Calculated properties

At the optB88-vdW level, the (010) surface of ZrNbZn2 [Amm2] (4.7 Å film) shows a vacuum work function of 3.19 eV. According to MACE-MPA-0 (machine-learned potential), a neutral O interstitial in MgCdZn2O4 [P3m1] (32-atom cell, from the pure elements) has a formation energy of 1.23 eV.